Calculations on MgCdNiO₄ (space group Imma, orthorhombic) with HSE06 yield a computed E_g of 1.6 eV.
With r²SCAN+rVV10, we obtain for LiGdHg₂₂Cd₈S₃₂ (space group P4̄2m, tetragonal) (remark: the magnetic order is undecided) a site magnetic moment (max.) of 6.97 μ_B, a magnetisation μ_0M of 0.05 T and an E(lowest non-FM order) − E(FM) of 0.0 meV per magnetic atom.
With r²SCAN, we obtain for Li₂Sc₂Zr₅N₈ (space group P3̄m1, trigonal) a bulk modulus B_0 of 198 GPa.
Calculations on Cs2LaSb4O12F (space group R-3) with r²SCAN+rVV10 yield an average surface energy γ_avg of the Wulff particle of 0.42 J/m^2, a Wulff area fraction of the main facet family of 70 %, an equilibrium morphology flatness of 4.6, an elongation of the equilibrium crystal shape of 1, an equilibrium morphology sphericity of 0.64 and an energy of formation of a 5 nm nanocrystal of -2.002 eV per atom.
Calculations on ReTc₃O (space group P3̄m1, trigonal) with r²SCAN yield an enthalpy of formation of -0.5 eV per atom.
With r²SCAN, against HSE06's band edges, we obtain for interstitial H in AgCu₂TaS₄ (space group P4̄2m, tetragonal) an E_C − E_D of 1.27 eV, an E_A − E_V of 1.50 eV, a deepest defect transition level, from the nearer of the VBM and CBM of 1.27 eV and a formation energy of H_i⁺ at the VBM of 0.84 eV.
Calculations on the (001) Ti₂Os₄AlSb surface (space group P4/mmm, tetragonal) with r²SCAN yield a workfunction of 3.8 eV.
Calculations on the (100) MnPd₁₅AsS₁₅ surface (space group P1, triclinic) with r²SCAN yield an E_surf of 0.8 J/m^2.
With r²SCAN, we obtain for Ca6ZrO8 (space group Cmc21) a bulk modulus B_0 of 96 GPa.
Calculations on Hf₂BTe₂ (space group P3̄m1, trigonal) (non-spin-polarized) with r²SCAN+rVV10 yield an atomic volume of 22 A^3/atom.
Calculations on ScZr₃C₃Br₂ (space group P2/m, monoclinic) with PBEsol yield a computed E_g of 0.0 eV.
With r²SCAN+rVV10, we obtain for Ba2AgBiTe (space group P63/mmc) a bulk modulus B_0 of 37 GPa.
With r²SCAN+rVV10, we obtain for Ba₂O (space group P3̄m1, trigonal) a ρ of 5.02 g/cc, a formation energy with respect to competing phases of 144 meV per atom, a cohesive energy E_c of 4.18 eV per atom and a density of states at the Fermi level of 0.88 per eV per atom.
Calculations on L12 HfPt3 (space group Pm-3m) with r²SCAN yield an average surface energy γ_avg of the Wulff particle of 2.02 J/m^2, an equilibrium morphology flatness of 1, an elongation of the equilibrium crystal shape of 1, an equilibrium morphology sphericity of 0.91 and an energy of formation of a 5 nm nanocrystal of -0.877 eV per atom.
Calculations on barium monosilicide (space group Cmcm, orthorhombic) with r²SCAN+rVV10 yield a computed E_g of 0.0 eV.
Calculations on La₃Cu₃Sb₄ (space group I4̄3d, cubic) with r²SCAN+rVV10 yield an enthalpy of formation of -1.0 eV per atom.
Calculations on Hf₇Ir₂Te₂ (space group Imm2, orthorhombic) with r²SCAN yield an enthalpy of formation of -0.7 eV per atom.
Calculations on K₂Zn₃H₈ (space group P2₁/c, monoclinic) with HSE06 yield a computed E_g of 4.7 eV.
Calculations on indium phosphate (space group Pmn2₁, orthorhombic) with r²SCAN yield an enthalpy of formation of -2.2 eV per atom.
Calculations on the (001) Cu₂SiTe₃ surface (space group I4̄m2, tetragonal) (slab: large) with learned potential, on a structure that it relaxed and DFT didn't yield a MLIP adsorption energy of H (MLIP-relaxed structure, no DFT relaxation) of -0.59 eV, a MLIP adsorption energy of S (MLIP-relaxed structure, no DFT relaxation) of -0.65 eV and an E_ads(H) − E_ads(S) from an MLIP (MLIP-relaxed structure, no DFT relaxation) of 0.06 eV.
Calculations on W3Mo5 (space group Pmm2) with r²SCAN yield an enthalpy of formation of 0.0 eV per atom.
Calculations on the (301̄) MgNiIr₅CdB₂ surface (space group P2/m, monoclinic) (non-spin-polarized) with r²SCAN yield an E_surf of 2.0 J/m^2.
Calculations on Ta₁₃O₃₃ (space group P2/m, monoclinic) with r²SCAN yield a shear modulus of elasticity of 88 GPa and an elastic modulus (E) of 230 GPa.
With HSE06, we obtain for CuGeP14 (space group P-1) a computed E_g of 1.9 eV.